[hybrid DFT (HSE06)] monoclinic CdSbS2Br (C2/m, #12): theoretical E_gap = 2.32 eV
[hybrid DFT (HSE06)] TlPN2 (I-42d): theoretical E_gap = 2.19 eV
[DD-r2SCANH with spin-orbit coupling] orthorhombic AcLaO2Te (Cmcm, #63): theoretical E_gap = 3.22 eV
[HSE06+D3] orthorhombic yttrium tribromide (Cmcm, #63): theoretical E_gap = 3.69 eV